{"compound": "an O vacancy with 2 N in place of 2 O beside it near the interface of amorphous SiO2 on amorphous InGaZnO4 (model 2)", "system": "6.6 Å into the amorphous InGaZnO4 from interface 1", "method": "HSE06", "remark": "one site in one model; one charge is only metastable; the glass itself may hold the carrier; involves a charge at which two N have bonded as N2 or its anion; includes a wider rearrangement of the stack; an unsure charge correction; this method missed its lab check", "transition level above valence band of amorphous InGaZnO4 (+6/+5) [eV]": 3.56}